Calculated properties

Task: estimate the r2SCAN result for Ba₃AsI₃ (No. 47).
Answer: average volume per atom 46.8 A^3/atom

Q: What does PBE give for the Sc-Ir-Pt-Ga compound Sc₂IrPt₃Ga₂ (No. 224)?
A: The magnetization M is 0.00 μB per atom.

Task: estimate the an optimally tuned hybrid (PBE-based) result for orthorhombic potassium borofluoride.
Answer: calculated energy difference ΔEg between the smallest direct and fundamental band gaps using the optimally tuned (OT) hybrid 0.04 eV, tuned short-range exact-exchange admixture 49.3 % and Wannier spread Ω of the orbital used for tuning 1.20 Å²

Q: What does r2SCAN give for the Na-Pd-Tl compound Na₃Pd₆Tl₂ (No. 25)?
A: The magnetization M is 0.00 μB per atom.

Q: What does r2SCAN give for KCuHfTe₃ (potassium copper hafnium telluride) (No. 11)?
A: The magnetization M is 0.00 μB per atom.

Task: estimate the r2SCAN result for ThCoB₄ (thorium cobalt boride) (No. 139).
Answer: average volume per atom 10.8 A^3/atom

Q: What does r2SCAN give for W₃Ni₂N (tungsten nickel nitride) (No. 213)?
A: The ρ is 15.60 g/cm3, the E_hull (compound itself excluded from the hull) is -1 meV/atom, the cohesive energy (E_coh) is 6.52 eV atom⁻¹ and the N(EF) is 0.39 per eV per atom.

Task: estimate the PBE result for MnPdAu (I4mm).
Answer: magnetization M 0.00 μB per atom

Q: What does r2SCANh give for TeO2 (P3121)?
A: The formation enthalpy is -1.03 eV atom⁻¹.
Measurements on TeO2 (P41212) find a formation enthalpy of -1.114 eV/atom (298 K).

Task: estimate the HSE06 result for CsZn₄AsP₂ (No. 123).
Answer: calculated energy gap 0.87 eV

Q: What does r2SCAN+rVV10 give for Cs₈Co₂Se₆I₃ (No. 8)?
A: The calculated energy gap is 0.56 eV.

Task: estimate the HSE06+D3 result for magnesium iodate (No. 147).
Answer: calculated minimum vertical gap between the valence and conduction bands 5.35 eV and ρ 5.19 g/cm3

Q: What does r2SCAN give for Li₄CdO₃ (lithium cadmium oxide) (No. 166)?
A: The ρ is 4.20 g/cm3, the E_hull (compound itself excluded from the hull) is 1 meV/atom and the cohesive energy (E_coh) is 3.79 eV atom⁻¹.

Task: estimate the r2SCAN result for Hf₃Ta₂O₁₁ (hafnium tantalum oxide) (No. 2).
Answer: average volume per atom 11.6 A^3/atom

Task: estimate the r2SCAN result for VFeRh (I4mm).
Answer: formation enthalpy -0.23 eV atom⁻¹

Task: estimate the r2SCAN result for the Zr-Mn-Co-Ir compound ZrMnCoIr (No. 216).
Answer: average volume per atom 15.4 A^3/atom

Q: What does r2SCAN+U give for Sr₃Co₂FeO₈ (strontium cobalt iron oxide) (No. 26)?
A: The magnetization M is 0.00 μB per atom.

Q: What does r2SCAN give for SrNi₅SnP₂ (strontium nickel tin phosphide) (No. 63)?
A: The average volume per atom is 14.9 A^3/atom.

Q: What does PBE give for the Lu-Zr-Rh compound Lu₂ZrRh₃ (No. 164)?
A: The rigidity modulus is 31.4 GPa and the Young's modulus of elasticity is 87 GPa.

Q: What does r2SCAN give for Tl₄GdTe₃ (thallium gadolinium telluride) (No. 140)?
A: The magnetization M is 0.93 μB per atom.

Task: estimate the r2SCAN result for FeVO4 (I41md).
Answer: maximal altermagnetic spin-splitting energy 0.81 eV, mean altermagnetic spin-splitting energy ⟨ΔE⟩ 0.162 eV and altermagnetic (AM) stabilisation energy ΔE = min(E_non-AM) − min(EAM) 32.8 meV per magnetic atom

Q: What does PBE give for the Np-Os-Pt compound Np₃Os₄Pt₅ (No. 160)?
A: The average volume per atom is 18.1 A^3/atom.

Q: What does PBE give for BaMn₂O₃ (barium manganese oxide) (No. 71)?
A: The calculated energy gap is 0.85 eV.

Task: estimate the HSE06 result for LiAuSe₂ (lithium gold selenide) (No. 12).
Answer: calculated energy gap 0.00 eV

Task: estimate the r2SCAN result for AgBS₃ (No. 9).
Answer: average volume per atom 18.4 A^3/atom

Q: What does r2SCAN+rVV10 give for Hg₂GeS₄ (No. 82)?
A: The formation enthalpy is -0.30 eV atom⁻¹.

Task: estimate the r2SCAN+rVV10 result for Cs2LiRuBr6 (P-3m1).
Answer: average volume per atom 30.2 A^3/atom

Task: estimate the r2SCAN+D4 result for PtC2O2Cl2 (P-1).
Answer: average volume per atom 20.4 A^3/atom

Q: What does HSE06 give for NOCl3 (P21/m)?
A: The calculated minimum vertical gap between the valence and conduction bands is 2.96 eV.

Q: What does r2SCAN give for TmCuAl (P-62m)?
A: The average volume per atom is 18.2 A^3/atom.

Task: estimate the r2SCAN result for Li₂RhAs (lithium rhodium arsenide) (No. 129).
Answer: ρ 5.93 g/cm3, E_hull (compound itself excluded from the hull) 144 meV/atom, cohesive energy (E_coh) 3.42 eV atom⁻¹ and N(EF) 0.42 per eV per atom

Task: estimate the r2SCAN+rVV10 result for NaCaBiCl₆ (sodium calcium bismuth chloride) (No. 44).
Answer: calculated minimum vertical gap between the valence and conduction bands 3.81 eV